Computed values

Compound & System & Method & Remark & Result \\
\hline
low-density a-InGaZnO$_{4}$ (ρ = 5.53 g/cm³) & Zn atom (bonded to 5 O; to 3 O without the defect; 2.60 Å from the defect) at interstitial H (charge +1; as a hydroxyl; nearest metals Ga at 2.3 Å, Zn at 2.6 Å, Zn at 2.9 Å, Zn at 3.6 Å and Zn at 3.6 Å) & LAK on r2SCAN geometries & such values missed their lab check; a learned potential made the glass; includes a lasting rearrangement of the glass & ⁶⁷Zn quadrupolar coupling constant C_Q 30.8 MHz \\
amorphous In-Ga-Zn oxide (In:Ga:Zn = 1:3:6) & Zn atom (bonded to 4 O; 3.32 Å from the defect) at an O vacancy (charge +2; the missing O was bonded to 2 In, 1 Ga and 1 Zn; nearest metals In at 2.0 Å, Zn at 2.2 Å, Ga at 2.3 Å, In at 2.7 Å and Zn at 3.3 Å) & r2SCAN & such values missed their lab check; a learned potential made the glass; includes a lasting rearrangement of the glass & ⁶⁷Zn quadrupolar coupling constant C_Q 23.2 MHz; asymmetry η$_{Q}$ of the quadrupole coupling tensor 0.55 \\
amorphous In-Ga-Zn oxide (In:Ga:Zn = 1:1:2) & Zn atom (bonded to 4 O at 1.91 to 2.03 Å), defect-free, quenched sample 5 & r2SCAN & such values missed their lab check; a learned potential made the glass & ⁶⁷Zn quadrupolar coupling constant C_Q 17.8 MHz; asymmetry η$_{Q}$ of the quadrupole coupling tensor 0.15 \\
amorphous In-Ga-Zn oxide (In:Ga:Zn = 3:1:2) & Zn atom (bonded to 4 O; 3.71 Å from the defect) at interstitial H (charge -1; as H on metal; nearest metals Zn at 1.7 Å, In at 2.0 Å, Ga at 2.9 Å, Zn at 2.9 Å and Zn at 3.2 Å) & HSE06 on r2SCAN geometries & such values missed their lab check; a learned potential made the glass; usually not the lowest form at this charge & ⁶⁷Zn quadrupolar coupling constant C_Q 15.9 MHz \\
amorphous In-Zn oxide (In:Zn = 1:3) & Zn atom (bonded to 5 O; 3.05 Å from the defect) at interstitial H (charge +1; as a hydroxyl; nearest metals Zn at 2.2 Å, Zn at 2.3 Å, In at 2.7 Å, In at 2.8 Å and Zn at 2.9 Å) & r2SCAN & such values missed their lab check; a learned potential made the glass; the sign means little, as η is near 1 & ⁶⁷Zn quadrupolar coupling constant C_Q 27.6 MHz; asymmetry η$_{Q}$ of the quadrupole coupling tensor 0.97 \\
a-InGaZnO (In:Ga:Zn = 3:1:1) & Zn atom (bonded to 5 O; 3.16 Å from the defect) at interstitial H (charge +1; as a hydroxyl; nearest metals Ga at 2.6 Å, In at 2.6 Å, In at 2.6 Å, In at 3.0 Å and Zn at 3.2 Å) & HSE06 on r2SCAN geometries & such values missed their lab check; a learned potential made the glass; the sign means little, as η is near 1 & ⁶⁷Zn quadrupolar coupling constant C_Q 21.6 MHz \\
a-InGaZnO (In:Ga:Zn = 4:2:3) & Zn atom (bonded to 3 O at 1.89 to 1.98 Å), defect-free, quenched sample 3 & r2SCAN & such values missed their lab check; a learned potential made the glass & ⁶⁷Zn quadrupolar coupling constant C_Q 48.0 MHz; asymmetry η$_{Q}$ of the quadrupole coupling tensor 0.35 \\